Computed values

NiSi<sub>2</sub> (nickel disilicide) (space group Fm-3m), Al on Si's site near Si on Ni's site | r2SCAN + defect scattering theory (remark: not checked against measurements; the real crystal may never be dilute in its defects) | dρ_0/dc (c → 0) 17.4 μΩ cm per at.%
Al<sub>3</sub>Zr (zirconium trialuminide) (space group I4/mmm), nearest-neighbor V<sub>Zr</sub>–H<sub>i</sub> pair, Strukturbericht D0_23 | RPBE + defect scattering theory (remark: not checked against measurements) | direction-averaged residual resistivity per atomic percent in the dilute limit 39.5 μΩ cm per at.%
Ni2Si (space group Pnma), P on Si's site near Si on Ni's site, replacing one 4c Ni atom whose nearest neighbor is Si at 2.32 Å | r2SCAN + defect scattering theory (remark: not checked against measurements) | direction-averaged residual resistivity per atomic percent in the dilute limit 28.1 μΩ cm per at.% | Δρ<sub>0</sub>,a/c in the dilute limit 27.6 μΩ cm per at.% | residual resistivity increase per at.% of defects along [010], dilute limit 23.0 μΩ cm per at.% | dilute-limit defect resistivity per at.% for current along c 33.8 μΩ cm per at.%
PdSi (space group Pnma), added Si atom, having taken the site of one Pd, which it pushed off | r2SCAN + defect scattering theory (remark: not checked against measurements; less reliable, as a host atom has left its site) | direction-averaged residual resistivity per atomic percent in the dilute limit 38.1 μΩ cm per at.% | Δρ<sub>0</sub>,a/c in the dilute limit 27.0 μΩ cm per at.% | residual resistivity increase per at.% of defects along [010], dilute limit 38.9 μΩ cm per at.% | dilute-limit defect resistivity per at.% for current along c 48.5 μΩ cm per at.%
VSi<sub>2</sub> (vanadium disilicide) (space group P6<sub>2</sub>22), nearest-neighbor Vac<sub>V</sub>–C<sub>i</sub> pair, in a hole beside the vacant site | RPBE + defect scattering theory (remark: not checked against measurements; only the initial slope, as a whole at.% may add far less) | direction-averaged residual resistivity per atomic percent in the dilute limit 84.3 μΩ cm per at.%
AlZr (space group Cmcm), nearest-neighbor V<sub>Zr</sub>–N<sub>i</sub> pair, in a hole beside the vacant site | RPBE + defect scattering theory (remark: not checked against measurements; another form has nearly the same energy) | direction-averaged residual resistivity per atomic percent in the dilute limit 51.2 μΩ cm per at.%
Cu (space group Fm-3m), interstitial H next to a vacancy of Cu | PBEsol + defect scattering theory | dρ_0/dc (c → 0) 2.74 μΩ cm per at.%
Nb<sub>3</sub>Al (triniobium aluminide) (space group Pm-3n), added Nb atom, having replaced one Al by kick-out, that Al pushed off its site | LAK + defect scattering theory (remark: not checked against measurements; the lattice has imaginary phonons in one or more functionals; may not be converged with the cell's size; less reliable, as a host atom has left its site; may depend on the cell's size) | dρ_0/dc (c → 0) 71.2 μΩ cm per at.%
Al6Re (space group Cmcm), interstitial O next to a vacancy of Al, vacancy on the 8g Al site, in a hole beside the vacant site | PBEsol + defect scattering theory (remark: not checked against measurements; only the initial slope, as a whole at.% may add far less) | direction-averaged residual resistivity per atomic percent in the dilute limit 65.9 μΩ cm per at.%
AlHf (space group Cmcm), Cl at a vacancy of Al near Al on Hf's site | RPBE + defect scattering theory (remark: not checked against measurements) | direction-averaged residual resistivity per atomic percent in the dilute limit 53.7 μΩ cm per at.%
CoSi<sub>2</sub> (cobalt disilicide) (space group Fm-3m), added Ir atom, having replaced one Co by kick-out, that Co pushed off its site | LAK + defect scattering theory (remark: not checked against measurements; less reliable, as a host atom has left its site) | dρ_0/dc (c → 0) 7.87 μΩ cm per at.%
Ni<sub>3</sub>Si (trinickel silicide) (space group Pm-3m), nearest-neighbor V<sub>Ni</sub>–C<sub>i</sub> pair | RPBE + defect scattering theory (remark: not checked against measurements; may not be converged with the cell's size) | dρ_0/dc (c → 0) 57.9 μΩ cm per at.%
ZrSi<sub>2</sub> (zirconium disilicide) (space group Cmcm), added P atom, having replaced one Si by kick-out, that Si pushed off its site | RPBE + defect scattering theory (remark: not checked against measurements; a host atom left its site as it relaxed) | direction-averaged residual resistivity per atomic percent in the dilute limit 65.8 μΩ cm per at.%
CuAl2 (space group I4/mcm), interstitial F next to a vacancy of Al | RPBE + defect scattering theory (remark: not checked against measurements) | direction-averaged residual resistivity per atomic percent in the dilute limit 10.8 μΩ cm per at.%
Al<sub>5</sub>Mo (space group R-3c), nearest-neighbor V<sub>Al</sub>–N<sub>i</sub> pair, vacancy at the Al 18e Wyckoff position | PBEsol + defect scattering theory (remark: not checked against measurements; probably only metastable against splitting into two defects) | direction-averaged residual resistivity per atomic percent in the dilute limit 31.2 μΩ cm per at.%
AlZr<sub>3</sub> (space group Pm-3m), nearest-neighbor V<sub>Zr</sub>–N<sub>i</sub> pair | PBEsol + defect scattering theory (remark: not checked against measurements) | dρ_0/dc (c → 0) 48.8 μΩ cm per at.%